According to PBEsol ΔSCF on r2SCAN geometries, La on Zr's site in HfZrO4 in Pc (polar orthorhombic phase, Hf and Zr in alternate (001) planes, charge -1, atom: Zr with 7 O at 1.98 to 2.30 Å, 3.8 Å from the defect) (remark: such values missed their lab check, which had only other elements) has a binding-energy shift of the Zr 3d photoemission peak from its position in the defect-free material of -0.27 eV.

According to HSE06 ΔSCF on r2SCAN geometries, Ge substituting for Zr in monoclinic ZrO2 (charge 0, atom: Zr with 7 O at 2.04 to 2.29 Å, 3.8 Å from the defect) (remark: such values missed their lab check, which had only other elements) has a binding-energy shift of the Zr 3d photoemission peak from its position in the defect-free material of 0.23 eV.

At the PBEsol ΔSCF on HSE06 geometries level, a Zr atom (bonded to 7 O at 2.09 to 2.64 Å and 1 H at 2.15 Å; bonded to the added H; 3.6 Å into the orthorhombic Hf0.5Zr0.5O2 from the interface) at interstitial H (charge -1; 4.1 Å into the orthorhombic Hf0.5Zr0.5O2 from the interface) in a stack of orthorhombic Hf0.5Zr0.5O2(100) on amorphous SiO2 (remark: atoms' shifts narrowly missed their lab check; one small model of the interface; the alloy is an ordered stand-in) shows a core-level Zr 3d binding-energy shift (relative to the mean line inside the orthorhombic Hf0.5Zr0.5O2 without the defect) of -0.24 eV, an initial-state part of the Zr 3d shift (relative to the mean line inside the orthorhombic Hf0.5Zr0.5O2 without the defect) of -0.14 eV and a final-state term of ΔEB(Zr 3d) relative to the mean EB inside defect-free orthorhombic Hf0.5Zr0.5O2 of -0.10 eV.

At the r2SCAN ΔSCF on HSE06 geometries level, a Zr atom (bonded to 6 O at 1.97 to 2.21 Å; 4.9 Å into the amorphous Hf0.5Zr0.5O2 from the SiO2/Hf0.5Zr0.5O2 interface nearest the channel's upper face) in a stack of Hf0.5Zr0.5O2/SiO2 gate stack on Si(001) (remark: atoms' shifts narrowly missed their lab check; one small model of the interface; a final state kept from drawing electrons into an empty level) shows a Zr 3d chemical shift from the average binding energy in the bulk-like region of the amorphous Hf0.5Zr0.5O2 of -0.04 eV.

At the PBEsol ΔSCF on r2SCAN geometries level, a Zr atom (bonded to 6 O at 2.00 to 2.46 Å and 1 Cl at 2.47 Å; bonded to the added Cl; 3.4 Å into the monoclinic ZrO2(010) from the electrode's outer plane) at Cl on O's site (2.1 Å into the monoclinic ZrO2(010) from the electrode's outer plane) in a stack of monoclinic ZrO2(010) between TiN(001) electrodes with 5.5 more O per nm² (remark: atoms' shifts narrowly missed their lab check; one small model of the interface; without the defect, a final state screened by an electron from the metal, up to 1 eV under the poorly screened one; a final state screened by an electron from the metal, up to 1 eV under the poorly screened one) shows a Zr 3d core-level shift relative to the same atom in the defect-free structure of -0.08 eV, an initial-state Zr 3d binding energy shift relative to the same atom in the defect-free structure of -0.09 eV and a final-state contribution to the Zr 3d core-level shift relative to the same atom without the defect of 0.01 eV.

At the r2SCAN ΔSCF on HSE06 geometries level, a Zr atom (bonded to 7 O at 2.06 to 2.45 Å; 2.1 Å from the defect's centre; 0.5 Å into the amorphous ZrO2 from the interface) at an O vacancy (charge +2; 0.6 Å into the amorphous ZrO2 from the interface) in a stack of amorphous ZrO2 on an amorphous Al2O3 substrate (remark: atoms' shifts narrowly missed their lab check; one small model of the interface; includes a wider rearrangement of the stack) shows a Zr 3d binding energy shift relative to the average inside the defect-free amorphous ZrO2 of 1.21 eV.

At the r2SCAN ΔSCF level, the Zr–vacancy complex (Zr_{In}–V_{In}) in bixbyite In2O3 (charge -2, on the In site with 6 O at 2.18 Å and the In site with 6 O at 2.13 to 2.23 Å, atom: Zr with 6 O at 1.98 to 2.26 Å, part of the defect) (remark: such values missed their lab check, which had only other elements) shows a Zr 3d core-level binding energy shift relative to substitutional Zr on the In site in charge state +1 of -1.34 eV, an initial-state term of ΔEB(Zr 3d) (reference: Zr on the In site, defect charge +1) of -1.37 eV and a final-state contribution to the Zr 3d core-level shift relative to Zr on the In site in charge state +1 of 0.03 eV.

At the r2SCAN ΔSCF on HSE06 geometries level, a Zr atom (bonded to 7 O at 2.06 to 2.34 Å; 4.1 Å into the orthorhombic Hf0.5Zr0.5O2 from the interface) in a stack of orthorhombic Hf0.5Zr0.5O2(100) on amorphous Al2O3 (remark: atoms' shifts narrowly missed their lab check; one small model of the interface; the alloy is an ordered stand-in) shows a Zr 3d binding energy shift with respect to the average peak position within the orthorhombic Hf0.5Zr0.5O2 of 0.17 eV.